Calculated properties

BaO6Ru2Sr (Imm2) by AM05 (remark: doubtful: it includes the strain energy of another functional's geometry) → formation enthalpy -1.95 eV/atom
LiAgF2 (R-3m), -3% uniaxial strain along [1-100] by r²SCAN → V/N 11.7 Å^3/atom
S2W, sheet, under an in-plane biaxial strain of -1% by SevenNet-0 (machine-learned potential) (remark: without LO-TO splitting) → highest phonon wavenumber at q = 0 (without LO–TO splitting) 410 cm⁻¹
GeO4Si (C2), -4.5% strain along the [001] axis, no transverse cell relaxation by rigid-ion Morse (force field) → strain energy 6.043 meV per atom, uniaxial stress (+ tensile, − compressive) -2.593 GPa
body-centered cubic Tc by LDA (VWN) → near-Fermi-level density of states (DOS, window half-width ≈ 0.2 eV) 1.437 states/eV per atom, Fermi-surface average of vF 5.712 10⁵ m/s
Ga4Br7 (R-3m), +0.75% biaxial strain in the (0001) plane by r²SCAN → calculated Eg^dir 2.392 eV
MgO2Sn (Imma) by HSE06@PBE → calculated Eg^dir 2.433 eV
HfZrSe4 (P-4m2) by GW (G0W0 from LDA) → calculated Eg^dir 0.587 eV
trigonal Ge2Sb2Te5, biaxially strained by -2.4% in the (0001) plane by rVV10 → softest optical mode frequency at q = 0 (negative if unstable) -29.20 cm⁻¹
Hf2S3Se5Zr2 (P3m1), biaxially strained by +3% in the (0001) plane by PBE+D3(BJ) → unit-cell parameter a 3.795 Å, cell length c 23.46 Å, calculated density 5.848 g/cc, mean nearest-neighbor separation 2.634 Å, shortest S–X distance (X in the first shell) 2.564 Å, longest S–neighbour distance in the first coordination sphere 2.574 Å
Cd2MgSe4Zn (R3m) by SevenNet-0 (machine-learned potential) (remark: without LO-TO splitting) → highest phonon wavenumber at q = 0 (without LO–TO splitting) 271 cm⁻¹
CrLiRu2 (Fm-3m) by MACE-MPA-0 (machine-learned potential) (remark: without LO-TO splitting) → highest phonon wavenumber at q = 0 (without LO–TO splitting) 420 cm⁻¹